DFT results

## slab model of the monoclinic HfO$_2$ (110) surface (P21/c, free-standing, 8 cation layers), O → 2 F substitution, 2 per 38 Å² on each side
one-shot HSE06 on r2SCAN+rVV10 orbitals and geometries results
remark: not checked against measurements
γ$_{surf}$ (mean of both faces, relative to the crystal and free HF and H2O at 0 K): -0.34 J m-2
total energy referenced to the monoclinic (P21/c) bulk crystal and isolated HF and H$_2$O at T = 0 K: -98.8 meV per cation
reaction energy relative to the bare film per O replaced by 2 F, consuming HF and releasing H$_2$O (negative if favorable): -2.187 eV
change in ionization potential relative to the bare film (from the bulk VBM, averaged over both surfaces): 3.64 eV

## a free-standing (101) film of 4 cation layers cut from polar orthorhombic (Pca21) ZrO2, polar axis c, with 3 H2O taken up on each face and 1 × (H⁺ taken off on the positive face and H⁺ added on the negative face) per 37 Å² cell
one-shot HSE06 on r2SCAN+rVV10 orbitals and geometries results
remark: not checked against measurements
γ$_{surf}$ (mean of both faces, relative to the crystal and free H2O at 0 K): -0.04 J m-2
E$_{rel}$ w.r.t. monoclinic P21/c bulk and H$_2$O(g) at 0 K: 42.4 meV per cation
E$_{rel}$ of the parent crystal (reference: bulk monoclinic P21/c): 62.4 meV per cation
ΔE per cell for H$_2$O uptake by the bare film (ΔE < 0 is favorable): -7.661 eV

## slab model of the orthorhombic Pca21 Hf$_{0.5}$Zr$_{0.5}$O$_2$ (010) surface (free-standing, 8 cation layers), c-axis polarization, alternating hafnium and zirconium planes, uncovered surfaces
one-shot HSE06 on r2SCAN+rVV10 orbitals and geometries results
remark: not checked against measurements
γ$_{surf}$ (mean of both faces): 1.83 J m-2
E − E(bulk monoclinic P21/c): 446.0 meV per cation
E$_{rel}$ of the parent crystal (reference: bulk monoclinic P21/c): 66.1 meV per cation